DFT results

Compound & Case & Theory & Remark & Result \\
\hline
reduced-density amorphous SiO₂ & reaction Si-O + HCl → Si-Cl + H-O of one molecule with one Si-O bond, representative scissile bond of 1.62 Å, attacked Si center 4-fold coordinated by O, departing O 2-fold by Si with a bond angle of 123° & r2SCAN+rVV10 & this method missed its lab check on reaction energies; the glass is a bond-switching model & ΔE_r with respect to the isolated gas molecule and the empty glass host (exothermic if < 0) 0.76 eV \\
bare tetragonal W₂N(001), of the β-Mo₂N type & ordered monolayer of the phosphonic acid C4H11O3P (R-PO(OH)2 → RPO3H* + ½ H2, R = butyl), molecules packed at 3.64 per nm², 2 to a cell & BEEF-vdW on rev-vdW-DF2 geometries & not checked against measurements; the uncoated surface has a lower, rebuilt form & reaction energy per molecule relative to the uncoated surface and gas-phase molecules (negative = favorable) -3.26 eV \\